Simulation summary

When a surface N atom (bonded to 2 Si, and to O of the adsorbate; 0.3 Å above the adsorbate-free surface's top heavy atom) beside reacted O3 (split into OH (with H from the slab, on Si), O (on Si) and O (on N)) on β-Si3N4(0001) with 6.0 Si-H and 6.0 NH per nm² (coverage 0.67 per nm²) is calculated with HSE06 ΔSCF on r²SCAN+rVV10 geometries (remark: its lab check passed, but had no case like this; other products may be lower; less sure, as electrons probably drifted into a level that the hole pulls down), the N 1s core ionization energy (relative to the vacuum level of the surface with no adsorbate, calibrated using one experimental peak) is 404.17 eV and the ΔE<sub>B</sub>(N 1s) relative to the substrate line is 2.68 eV.